Computed values

Mo₂V₂Ti (Cmcm) was studied in DFT-r2SCAN, where its elastic stiffness constant C44 equals 16.1 GPa.
Within DFT-r2SCAN, GaPtPdTi (I4̄m2) is found to have an elastic stiffness constant C66 of 44.3 GPa.
Mg8RuGa2 (C2/m) was studied in DFT-r2SCAN, where its elastic stiffness constant C46 equals -1.5 GPa.
Within r²SCAN+rVV10, IrLa₄AsTe₂ (P2/m) is found to have an elastic stiffness constant C44 of 21.0 GPa and an elastic stiffness constant C66 of 10.9 GPa.